We ran HSE06 on r²SCAN geometries on an O atom (bonded to 1 In and 2 Ga at 1.84 to 2.17 Å) (the higher in coupling of 2 such) in amorphous InGaO_x (In/Ga = 1/2) (sample 1, generated by quenching, no defect introduced) (remark: such values missed their lab check; a learned potential made the glass) and found that its quadrupole coupling C_Q of ¹⁷O is 4.55 MHz.
When a C atom (in C2H6N; bonded to 3 H and N; one of 2 alike) of the adsorbed product of the step Hf(NMe2)4 → Hf(NMe2)3* + NMe2* on bare GaN(101̄0) surface (1.01 nm⁻² coverage) is calculated with PBEsol ΔSCF on r²SCAN+rVV10 geometries (remark: not checked against measurements; the product may have lower forms), the core-level C 1s binding-energy shift (relative to C bonded to 3 H and N in gaseous Hf(NMe2)4) is -0.63 eV.
When O_i in a-InGaZnO₄ (quench rate 270 K/ps) (at a site where it rests at charge 0 as a peroxide ion, with O bonded to In at 2.16 Å, In at 2.19 Å, Zn at 2.37 Å, and O bonded to Zn at 1.96 Å, Zn at 2.06 Å) is calculated with DD-PBE0 (remark: a learned potential made the glass; not checked against measurements, and a related check on crystals missed; a single hole may be bound too weakly; one site in one model; a lower form of another sort isn't counted), the transition level below conduction band (0/-1) is 0.79 eV, the transition level below conduction band (-1/-2) is 1.82 eV, the transition level above valence band (0/-1) is 2.71 eV and the transition level above valence band (-1/-2) is 1.69 eV.
We ran ωB97M-V//ωB97X-D3(BJ) on dissociative electron capture by gaseous POI to give PI⁻ and atomic oxygen (remark: not checked against measurements) and found that its thermochemical threshold energy at 0 K is 4.88 eV.
When the band of the rock of NH2 bonded to Si (2 modes per cell) at the reacting site before the step N-H* + SiMe2(NMe2)2 → N-SiMe(NMe2)2* + CH4 on NH₂/NH-terminated β-Si₃N₄(0001) (6.0 NH₂ nm⁻², 6.0 NH nm⁻²) (simulation cell of 1.5 nm²) is calculated with r²SCAN+rVV10 (remark: not checked against measurements; less sure, as it couples to atoms that were held), the infrared intensity (per cell, field normal to the surface) is 6.3 km/mol.
When aqueous-phase Si–N bond breaking by H₂SO₄ in silicon nitride modeled by the Si(NH₂)₃-NHSiH₃ cluster (3 additional explicit water molecules, 1 M preassociated etchant, associative pathway) is calculated with ωB97M-V/C-PCM//B3LYP-D4 (remark: this method missed its lab check; in ωB97M-V/SMD it lies below a neighboring minimum, so is no barrier from that side), the Gibbs energy of the second transition state relative to the separated reactants (H transfer, 25 °C) is -40.4 kJ/mol, the Gibbs energy of the fifth transition state relative to the separated reactants (H transfer, 25 °C) is -81.7 kJ/mol and the Gibbs energy of the sixth transition state relative to the separated reactants (H transfer, 25 °C) is -79.0 kJ/mol.
We ran transition-state theory on r²SCAN+rVV10 on the reaction Ge-O + H2 → Ge-H + H-O of one molecule with one Ge-O bond in amorphous phase of GeO₂ (one representative site, d(Ge–O) = 1.74 Å, ∠Ge–O–Ge = 126°, attacked Ge bound to 4 O, leaving O to 2 Ge) (remark: not checked against measurements; a learned potential made the glass; reducing the cations instead may be far more favourable; no tunnelling or back reaction) and found that its log10 of the prefactor in s⁻¹ (including the zero-point term, 900 °C) is 10.9.
When interstitial Pt in bixbyite In2O3 (space group Ia-3) (in the lowest form on its migration path) is calculated with HSE06 (remark: depends on the cell's size; not checked against measurements), the relaxation volume (charge +2, Fermi level at the valence band top) is 15.6 Å³ and the relaxation volume (charge +2, Fermi level at the conduction band bottom) is 27.5 Å³.